Computed values

Within r2SCAN + T-matrix and Boltzmann transport, P on Si's site in beta-Si3N4 (P63/m) (charge -1, P relaxed off the site, like an interstitial beside a vacancy, no free-carrier scattering, 1e20 defects/cm³, 300 K, relaxation-time approximation) (remark: this method missed its lab check on dopants that give free carriers; the defect's scattering is probably a little low; this method makes the pure crystal's conductivity far too high) is found to have an upper cutoff frequency for 50% of the cumulative phonon thermal conductivity of 3.5 THz and a Λph at 50% cumulative κph of 390 nm.

Re on Ge's site in diamond-cubic Ge (Fd-3m) (charge -1, no free-carrier scattering, 1e20 defects/cm³, 300 K, relaxation-time approximation) was studied in PBEsol (partly with r2SCAN force constants) + T-matrix and Boltzmann transport (remark: the same calculation in r2SCAN missed its lab check on dopants that give free carriers; the host's gap nearly or wholly closes in this functional), where its upper cutoff frequency for 50% of the cumulative phonon thermal conductivity equals 0.93 THz and its Λph at 50% cumulative κph equals 810 nm.

The Ca_In defect in ZB InAs (charge -1, no free-carrier scattering, 1e20 defects/cm³, 300 K, relaxation-time approximation) was studied in PBEsol (partly with r2SCAN force constants) + T-matrix and Boltzmann transport (remark: the same calculation in r2SCAN missed its lab check on dopants that give free carriers; the defect's scattering is probably a little low; the host's gap nearly or wholly closes in this functional), where its upper cutoff frequency for 50% of the cumulative phonon thermal conductivity equals 0.79 THz and its Λph at 50% cumulative κph equals 150 nm.

The Ir_Si defect in 4H-SiC (4H polytype, hexagonal (h) Si site, charge +1, no free-carrier scattering, 1e20 defects/cm³, 300 K, relaxation-time approximation) was studied in PBEsol (partly with r2SCAN force constants) + T-matrix and Boltzmann transport (remark: the same calculation in r2SCAN missed its lab check on dopants that give free carriers; the defect's scattering is probably a little low; from a small supercell, whose images affect the defect strongly; the force constants are rough), where its upper cutoff frequency for 50% of the cumulative phonon thermal conductivity equals 6.0 THz and its Λph at 50% cumulative κph equals 91 nm.

The Zr vacancy in m-ZrO2 (charge -4, no free-carrier scattering, 1e20 defects/cm³, 300 K, relaxation-time approximation) was studied in r2SCAN + T-matrix and Boltzmann transport (remark: this method missed its lab check on dopants that give free carriers; the defect's scattering is probably a little low; the change in the bonds probably reaches beyond the atoms calculated; the host's anharmonic force constants fit less well than usual; a lower structure may have been missed; this charge state may not be the stable one), where its upper cutoff frequency for 50% of the cumulative phonon thermal conductivity equals 2.9 THz and its Λph at 50% cumulative κph equals 11 nm.

The Cl_P defect in zinc-blende InP (F-43m, #216) (charge +2, no free-carrier scattering, 1e20 defects/cm³, 300 K, relaxation-time approximation) was studied in HSE06 (partly with r2SCAN force constants) + T-matrix and Boltzmann transport (remark: the same calculation in r2SCAN missed its lab check on dopants that give free carriers; the defect's scattering is probably a little low), where its upper cutoff frequency for 50% of the cumulative phonon thermal conductivity equals 0.82 THz and its Λph at 50% cumulative κph equals 720 nm.

Within r2SCAN + T-matrix and Boltzmann transport, interstitial H in wurtzite AlN (P63mc) (charge +1, no free-carrier scattering, 1e20 defects/cm³, 300 K, relaxation-time approximation) (remark: this method missed its lab check on dopants that give free carriers; the defect's scattering is probably a little low; rough, as an atom is too loosely held to be harmonic) is found to have an upper cutoff frequency for 50% of the cumulative phonon thermal conductivity of 5.6 THz and a Λph at 50% cumulative κph of 120 nm.

The La_Ga defect in zinc-blende GaAs (neutral, La relaxed off the site, 1e20 defects/cm³, 300 K, relaxation-time approximation) was studied in r2SCAN + T-matrix and Boltzmann transport (remark: this method missed its lab check; rough, as an atom is too loosely held to be harmonic), where its upper cutoff frequency for 50% of the cumulative phonon thermal conductivity equals 2.1 THz and its Λph at 50% cumulative κph equals 66 nm.